We ran PBEsol on r2SCAN geometries on Mo interstitial migration in zirconium disilicide (ZrSi2) (Cmcm) (cell edges c, a, b in order of increasing length) (remark: not checked against measurements) and found that its migration energy in the (010) plane is 2.99 eV, its upper limit on the migration energy for diffusion in all three dimensions is 5.49 eV and its solution energy at the highest saddle point, relative to bulk Mo is 4.57 eV.

When Pt migration by the interstitial mechanism in MoC (P-6m2) is calculated with r²SCAN (remark: not checked against measurements), the migration energy in the (001) plane is 1.69 eV, the 3D migration barrier is 3.14 eV, the solution energy at the highest saddle point, relative to bulk Pt is 11.54 eV, the relative energy of the true interstitial configuration, referenced to the most stable configuration with the atom on a host site is 1.19 eV and the interstitial migration energy Em along a path that never takes a substitutional site is 2.24 eV.

We ran optB86b-vdW on r2SCAN geometries on Sb migration by the interstitial mechanism in HfC (Fm-3m) (remark: not checked against measurements) and found that its 3D migration barrier is 4.52 eV, its solution energy at the highest saddle point, relative to bulk Sb is 14.16 eV, its relative energy of the true interstitial configuration, referenced to the most stable configuration with the atom on a host site is 3.12 eV and its interstitial migration energy Em along a path that never takes a substitutional site is 1.40 eV.

We ran RPBE on diffusion of the pair of substitutional Ta and a vacancy on Ti sites along the (011) twin boundary in C54 TiSi2 (with a the shortest axis and c the longest) (remark: not checked against measurements; a path might leave an antisite behind) and found that its migration energy along [100] is 4.59 eV, its excess migration barrier over bulk for the easiest direction is -0.77 eV and its migration barrier in the easiest direction minus the bulk's, plus the segregation energy is -1.08 eV.

When interstitial-mechanism diffusion of B along the Σ3 (111)/[1-10] symmetric tilt grain boundary of NiAl (CsCl type) is calculated with r²SCAN (remark: not checked against measurements), the migration energy along [1-10] is 0.46 eV, the migration energy along [11-2] is 0.46 eV, the excess migration barrier over bulk for the easiest direction is 0.21 eV and the migration barrier in the easiest direction minus the bulk's, plus the segregation energy is -1.28 eV.

When vacancy-assisted K migration in RuTi (Pm-3m) (substitutional on the Ti site, paired with V_Ti) is calculated with PBEsol on r2SCAN geometries (remark: not checked against measurements; an upper bound; activation energies built on it missed their lab check), the 3D migration barrier is 2.69 eV and the highest transition-state energy among the impurity hops, referenced to the ground-state impurity–vacancy complex is 0.72 eV.

When diffusion of the interstitial N along the coincidence interface of tetragonal WSi2(110) with N-terminated TiN(111) (4:9 coincidence cell, rotation angle 0.2°, TiN strained by 1.2% and 0.4%) is calculated with PBEsol (remark: the same calculation in r2SCAN missed its lab check; an idealized interface; some host atoms leave their sites in the lowest form), the migration energy along [-111] is 1.69 eV, the migration activation energy in-plane, at right angles to [-111] is 1.96 eV, the excess migration barrier over bulk for the easiest direction is 0.84 eV and the migration barrier in the easiest direction minus the bulk's, plus the segregation energy is -2.50 eV.

We ran optB86b-vdW on r2SCAN geometries on Mo migration by the vacancy mechanism in NiSi2 (Fm-3m) (on Ni's site, paired with a vacancy of Ni) (remark: not checked against measurements; an upper bound; activation energies built on it missed their lab check) and found that its 3D migration barrier is 2.76 eV and its highest transition-state energy among the impurity hops, referenced to the ground-state impurity–vacancy complex is 2.70 eV.

When diffusion of the pair of substitutional Mg and a vacancy on Si sites in bulk tetragonal MoSi2 is calculated with r²SCAN (remark: this method missed its lab check), the migration energy barrier is 0.86 eV.

We ran PBEsol on Ni interstitial migration in calcium fluoride (CaF2) (Fm-3m) (path: the lowest for long-range travel, charge +2) (remark: not checked against measurements) and found that its Em is 2.06 eV.

We ran r²SCAN on vacancy-assisted vanadium migration in tungsten semicarbide (W2C) (P-31m) (substitutional on the W site, paired with V_W) (remark: not checked against measurements; activation energies built on it missed their lab check) and found that its migration energy along [001] is 2.56 eV, its upper limit on the migration energy for diffusion in all three dimensions is 2.75 eV and its highest transition-state energy among the impurity hops, referenced to the ground-state impurity–vacancy complex is 2.14 eV.

When the Si adatom on Ni/Si-terminated δ-Ni2Si(011) (bulk-truncated surface, most stable termination) is calculated with PBEsol (remark: the same calculation in r2SCAN missed its lab check on pure metals' adatoms; a lower path may exist; may depend on the cell's size; this ideal face wouldn't be stable in equilibrium), the migration energy along [100] is 0.68 eV, the diffusion activation energy Q = E_f + Em along [100], stoichiometric crystal at 300 °C is 1.02 eV, the Em⊥, migration barrier perpendicular to the [100] direction is 0.62 eV and the sum of formation and migration energies for diffusion across [100], stoichiometric composition at 300 °C is 0.96 eV.

We ran RPBE on r2SCAN geometries on Ta migration by the vacancy mechanism in NbC (Fm-3m) (on Nb's site, paired with a vacancy of Nb) (remark: not checked against measurements; the ideal crystal is unstable in this method; activation energies built on it missed their lab check) and found that its 3D migration barrier is 5.06 eV and its highest transition-state energy among the impurity hops, referenced to the ground-state impurity–vacancy complex is 5.06 eV.

We ran RPBE on diffusion of the pair of substitutional Ag and a vacancy on Al sites along the Σ5 (310)[001] symmetric tilt grain boundary in CsCl-type IrAl (remark: not checked against measurements) and found that its migration energy along [001] is 1.14 eV.

When a surface Si vacancy on Si-terminated LaSi2(101) (ThSi2 structure) (surface atoms displaced to the lowest-energy structure found in the as-cut cell) is calculated with PBEsol (remark: the same calculation in r2SCAN missed its lab check on pure metals' adatoms; this form of the face wouldn't be stable in equilibrium), the migration energy along [010] is 0.68 eV and the diffusion activation energy Q = E_f + Em along [010], stoichiometric crystal at 300 °C is 0.95 eV.

When Nb migration by the vacancy mechanism in Ni2Al3 (P-3m1) (on Al's site, paired with a vacancy of Al) is calculated with r²SCAN (remark: not checked against measurements; a structure wasn't relaxed in its final electronic state; an upper bound; activation energies built on it missed their lab check), the migration energy in the (001) plane is 1.00 eV, the upper limit on the migration energy for diffusion in all three dimensions is 1.28 eV and the highest transition-state energy among the impurity hops, referenced to the ground-state impurity–vacancy complex is 0.76 eV.